First-principles data

- diamond cubic silicon, Ir$_{i}$ center, net magnetization 1 μB (q = 0), 0 μB (q = -1): HSE06 + one-dimensional multiphonon theory (remark: such values missed their lab check badly, and real capture can be far faster) electron capture cross section by direct multiphonon emission at 300 K for the defect in charge state 0 4.2e-18 cm², electron capture cross section by direct multiphonon emission at 150 K for the defect in charge state 0 3.7e-20 cm², electron capture cross section by direct multiphonon emission at 450 K for the defect in charge state 0 3.9e-17 cm², direct multiphonon electron capture coefficient at 300 K for the defect in charge state 0 8.8e-11 cm³/s, apparent activation energy for thermally activated electron capture, from σ$_{n}$(T) near 300 K, capture at charge 0 0.16 eV
- 4H-silicon carbide (P6$_{3}$mc), Ir$_{i}$ center, spin state with total moment 1 μB for defect charge +2 and 0 μB for defect charge +1, metastable form of the defect at charge +2: DD-r²SCAN + one-dimensional multiphonon theory with HSE06 coupling (remark: one charge is never the lowest (negative U); from an extrapolated curve; such values missed their lab check badly, and real capture can be far faster) hole capture cross section by direct multiphonon emission at 300 K for the defect in charge state +1 4.3e-17 cm²
- low quartz (silica), C$_{i}$ center, net magnetization 0 μB (q = 0), 1 μB (q = -1): HISS + one-dimensional multiphonon theory with HSE06 coupling (remark: one vibration describes it poorly; such values missed their lab check badly, and real capture can be far faster) electron capture cross section by direct multiphonon emission at 300 K for the defect in charge state 0 9e-20 cm²
- wurtzite GaN (P63mc), B on Ga's site next to a vacancy of Ga, net spin 2 μB at charge -1 and 1 μB at charge -2: DD-r²SCAN + one-dimensional multiphonon theory with HSE06 coupling (remark: from an extrapolated curve; such values missed their lab check badly, and real capture can be far faster) electron capture cross section by direct multiphonon emission at 300 K for the defect in charge state -1 9.7e-22 cm²
- β-Si3N4 (P63/m), P on Si's site, net spin 1 μB at charge -2 and 0 μB at charge -3: DD-r²SCAN + one-dimensional multiphonon theory with HSE06 coupling (remark: it has rearranged away from the named sites; one charge is never the lowest (negative U); the repulsion is overstated; such values missed their lab check badly, and real capture can be far faster) electron capture cross section by direct multiphonon emission at 300 K for the defect in charge state -2 2.1e-20 cm²
- IGZO (InGaZnO$_{4}$) (P2/m), V$_{Ga}$ center, ordered-cation model, N↑ − N↓ equivalent to 1 μB at q = -2 and 0 μB at q = -3: r²SCAN + one-dimensional multiphonon theory with HSE06 coupling (remark: one charge is never the lowest (negative U); the same atoms are lower as another defect; less sure for a partly filled level; other routes probably dominate; such values missed their lab check badly, and real capture can be far faster) electron capture cross section by direct multiphonon emission at 300 K for the defect in charge state -2 1.7e-21 cm²
- baddeleyite-type hafnium oxide, Te$_{O}$ center, at the O site with 3 Hf neighbors (average distance 2.08 Å), spin moment 1 μB in the +1 charge state and 0 μB in the 0 charge state: HSE06 + one-dimensional multiphonon theory (remark: it has rearranged away from the named sites; one charge is never the lowest (negative U); the host also self-traps holes; depends on where the coupling is taken; such values missed their lab check badly, and real capture can be far faster) hole capture cross section by direct multiphonon emission at 300 K for the defect in charge state 0 2.2e-23 cm², hole capture cross section by direct multiphonon emission at 150 K for the defect in charge state 0 2.5e-24 cm², hole capture cross section by direct multiphonon emission at 450 K for the defect in charge state 0 2.3e-22 cm², hole capture coefficient C$_{p}$ at 300 K by direct multiphonon capture, initial charge state 0 1.5e-16 cm³/s, thermal activation energy of σ$_{p}$ near 300 K, hole capture by the defect in charge state 0 0.13 eV
- wurtzite AlN (P63mc), N on Al's site, net spin 1 μB at charge +1 and 0 μB at charge 0: r²SCAN + one-dimensional multiphonon theory with HSE06 coupling (remark: the carrier changes its orbital on the way; one vibration describes it poorly; from an extrapolated curve; such values missed their lab check badly, and real capture can be far faster) hole capture cross section by direct multiphonon emission at 300 K for the defect in charge state 0 2.6e-14 cm²
- cubic indium phosphide (F$\bar{4}$3m), Ga$_{P}$ center, net magnetization 1 μB (q = -1), 0 μB (q = -2): HSE06 + one-dimensional multiphonon theory (remark: from an extrapolated curve; other routes probably dominate; such values missed their lab check badly, and real capture can be far faster) hole capture cross section by direct multiphonon emission at 300 K for the defect in charge state -2 3e-24 cm², hole capture cross section by direct multiphonon emission at 450 K for the defect in charge state -2 5.2e-22 cm², hole capture coefficient C$_{p}$ at 300 K by direct multiphonon capture, initial charge state -2 4.2e-17 cm³/s
- β-gallium oxide, Hg$_{Ga}$ center, at the Ga site with 6 O neighbors (average distance 2.00 Å), spin moment 2 μB in the +1 charge state and 1 μB in the 0 charge state: r²SCAN + one-dimensional multiphonon theory with HSE06 coupling (remark: from an extrapolated curve; other routes probably dominate; such values missed their lab check badly, and real capture can be far faster) electron capture cross section by direct multiphonon emission at 300 K for the defect in charge state +1 9.4e-23 cm²
- m-zirconia, Ru$_{Zr}$ center, net magnetization 3 μB (q = +1), 2 μB (q = 0): r²SCAN + one-dimensional multiphonon theory with HSE06 coupling (remark: from an extrapolated curve; other routes probably dominate; such values missed their lab check badly, and real capture can be far faster) electron capture cross section by direct multiphonon emission at 300 K for the defect in charge state +1 3.1e-24 cm²
- sapphire (alumina), Br$_{O}$ center, net magnetization 0 μB (q = +1), 1 μB (q = 0): DD-r²SCAN + one-dimensional multiphonon theory with HSE06 coupling (remark: one charge is never the lowest (negative U); one vibration describes it poorly; from an extrapolated curve; other routes probably dominate; such values missed their lab check badly, and real capture can be far faster) electron capture cross section by direct multiphonon emission at 300 K for the defect in charge state +1 2.1e-19 cm²